Computed values

Formula, Symmetry, measured, Functional, Remark, Formation energy from the elements [eV atom⁻¹]
rhombohedral Zr5C2N3, "R-3m, no. 166", -, PET-OMAD-S (machine-learned potential), -, -1.61
tetragonal Ag2CoSn, "P4/nmm, no. 129", -, PET-OMat-S (machine-learned potential), -, 0.09
Heusler MnNi2Sb, -, -, MACE-MPA-0 (machine-learned potential), -, -0.14
LiBiO3, R-3c, -, r²SCAN, -, -1.31
orthorhombic SnSO4, "Pnma, no. 62", formation enthalpy -887 kJ/mol, rev-vdW-DF2, -, -1.53
trigonal PbZrBr6, "P312, no. 149", -, SevenNet-0+D3(BJ) (machine-learned potential), -, -1.46
InAlO3, C2/m, -, GGA-PBE, -, -2.22
Sn2GeSeTe2, P3m1, -, GGA-PBEsol, doubtful: it includes the strain energy of another functional's geometry, -0.25
tetragonal AuCuIn4, "I422, no. 97", -, vdW-DF-cx, doubtful: it includes the strain energy of another functional's geometry, -0.06
rhombohedral Nb2VMoO6, "R3, no. 146", -, GGA-PBEsol, -, -2.23
Cd3Hg2S2Te3, Cm, -, SevenNet-0 (machine-learned potential), -, -0.36
tetragonal ScInN2, "P4/mmm, no. 123", -, SevenNet-0 (machine-learned potential), -, -0.85
triclinic Mg10ZnCdO12, "P-1, no. 2", -, rSCAN, doubtful: it includes the strain energy of another functional's geometry, -2.74
monoclinic In5AlP6, "Pm, no. 6", -, optB88-vdW, doubtful: it includes the strain energy of another functional's geometry, -0.29
monoclinic Y2ScInN4, "C2/m, no. 12", -, GGA-PBEsol, -, -1.36
rhombohedral Li2TaNbO6, "R3, no. 146", -, r²SCAN, -, -2.87
tetragonal BaSrHfTiO6, "I-4, no. 82", -, GGA-PBEsol, -, -3.36
rhombohedral Li2Zn, "R3m, no. 160", -, GGA-PBEsol, doubtful: it includes the strain energy of another functional's geometry, -0.04
trigonal Li2FCl, "P3m1, no. 156", -, SevenNet-0 (machine-learned potential), -, -2.32
monoclinic LiCa4GaAs4, "Cm, no. 8", -, GGA-PBE, -, -1.00
orthorhombic Hf3Ti5N4, "Amm2, no. 38", -, GGA-PBE, doubtful: it includes the strain energy of another functional's geometry, -1.30
In2SbBi, P4mm, -, MACE-MPA-0 (machine-learned potential), doubtful: it includes the strain energy of another functional's geometry, 0.02
6H-BaTiO3, -, BaTiO3 (P4mm): formation enthalpy -1647 kJ/mol (298 K), GGA-PBE, -, -3.09
orthorhombic Al5PSb4, "Imm2, no. 44", -, GGA-PBEsol, -, -0.17
tetragonal SrTiO3, -, "SrTiO3 (perovskite, Pm-3m): formation enthalpy -397 kcal/mol (298 K)", rSCAN, doubtful: it includes the strain energy of another functional's geometry, -3.49
rhombohedral TiSn2S3Se3, "R3, no. 146", -, SevenNet-0+D3(BJ) (machine-learned potential), -, -0.75
PtNiSi2, Pmn21, -, GGA-PBE, doubtful: it includes the strain energy of another functional's geometry, -0.53
orthorhombic MgCuPI, "Pmm2, no. 25", -, LDA, doubtful: it includes the strain energy of another functional's geometry, -0.32
orthorhombic HfTiGe2, "Amm2, no. 38", -, LDA, doubtful: it includes the strain energy of another functional's geometry, -0.52
InGaAsSb, R3m, -, GGA-PBE, -, -0.21
monoclinic ZrHfBrCl5, "Cm, no. 8", -, rev-vdW-DF2, -, -1.85
rhombohedral Ga5PAs2Sb2, "R3m, no. 160", -, GGA-PBEsol, -, -0.20